Simulation summary

Crystal	System	Theory	Remark	Result
hydroxylated monoclinic ZrO2(-111), with 4.5 bridging OH per nm²	Si atom (bonded to 3 H and Si, and to 2 O of the surface) of intact adsorbed Si2H6, coverage 0.75 per nm²	r2SCAN+rVV10	a bond of the surface opens	shortest Si–H bond 1.51 angstrom; max. Si-H bond distance 1.67 angstrom; d_Si-Si 2.38 angstrom; d_min(Si_ads–O_surf) 1.85 angstrom; longest Si–O bond length to the surface 1.88 angstrom; vertical offset Δz from the highest non-H atom of the pre-adsorption surface 0.9 angstrom
Si0.5Ge0.5(100)-p(2×2) (clean, asymmetric-dimer model)	Si atom (in SiH3; bonded to 3 H, and to Ge of the surface) of reacted Si2H6 (split into SiH3 (on Si) and SiH3 (on Ge)), at a coverage of 0.82/nm²	r2SCAN+rVV10	one random arrangement of the alloy; other products may be lower	shortest Si–H bond 1.48 angstrom; max. Si-H bond distance 1.49 angstrom; length of the Si-Ge bond to the substrate 2.37 angstrom; vertical offset Δz from the highest non-H atom of the pre-adsorption surface 1.7 angstrom
O-covered Mo(110) (0.50 ML, threefold sites, 2×1)	Si atom (bonded to 3 H and N) of intact adsorbed SiH3(NMe2), at a coverage of 0.89/nm²	r2SCAN+rVV10	at best metastable, as a reacted form is lower	shortest Si–H bond 1.47 angstrom; max. Si-H bond distance 1.62 angstrom; bond length d(Si-N) 1.69 angstrom; vertical offset Δz from the highest non-H atom of the pre-adsorption surface 2.0 angstrom
chlorinated α-Al2O3(0001), with 5.1 terminal Cl and 5.1 bridging OH per nm²	Si atom (in C4H12NSi; bonded to 2 H and N, and to 3 O of the surface) of the adsorbed product of the step O-H* + SiH2(NEt2)2 → O-SiH2(NEt2)* + HNEt2, at a coverage of 0.73/nm²	r2SCAN+rVV10	the product may have lower forms	shortest Si–H bond 1.49 angstrom; max. Si-H bond distance 1.54 angstrom; bond length d(Si-N) 1.85 angstrom; d_min(Si_ads–O_surf) 1.81 angstrom; longest Si–O bond length to the surface 1.93 angstrom; vertical offset Δz from the highest non-H atom of the pre-adsorption surface -1.5 angstrom
bare InP(110)	Si atom (in ClH2Si; bonded to 2 H and Cl, and to P of the surface) of reacted SiH2Cl2 (split into ClH2Si (on P) and Cl (on In)), coverage 0.68 per nm²	r2SCAN+rVV10	other products may be lower	shortest Si–H bond 1.48 angstrom; max. Si-H bond distance 1.49 angstrom; bond length d(Si-Cl) 2.09 angstrom; length of the Si-P bond to the substrate 2.22 angstrom; vertical offset Δz from the highest non-H atom of the pre-adsorption surface 1.3 angstrom
bare monoclinic HfO2(001)	Si atom (bonded to 4 H, and to O and Hf of the surface) of intact adsorbed SiH4, coverage 0.95 per nm²	r2SCAN+rVV10	the surface is metastable, as it has a lower form; at best metastable, as a reacted form is lower; a bond of the surface opens	shortest Si–H bond 1.47 angstrom; max. Si-H bond distance 1.66 angstrom; length of the Si-O bond to the substrate 1.68 angstrom; length of the Si-Hf bond to the substrate 2.93 angstrom; vertical offset Δz from the highest non-H atom of the pre-adsorption surface 0.8 angstrom